DFT results

Q: What does r2SCAN+rVV10 give for the reaction O-[C3H9Si]* + Al(iBu)3 → O-Al(iBu)2* + [C3H9Si]iBu (Al(iBu)3 = triisobutylaluminium) at a full inhibitor layer of (dimethylamino)trimethylsilane (bound by SiMe3(NMe2) + H* → SiC3H9* + C2H7N; 0.7 per nm²) on methylated a-SiO2 (SiOCH model) with 2.8 Si-CH3 and 1.4 OH per nm² (1.45 nm² cell) (remark: one patch of a glass that a learned potential made; the slab may have a lower form)?
A: The Bader charge of the reacting O atom at the transition state is -1.72 e, the Bader charge of the reacting Si atom at the transition state is 2.88 e, the Bader charge of the reacting Al atom at the transition state is 2.40 e and the Bader charge of the reacting C atom at the transition state is -0.70 e.